Simulation summary

EAM (force field) predicts that Ni (I4/mmm) has an energy relative to the fcc structure of 107.8 meV/atom.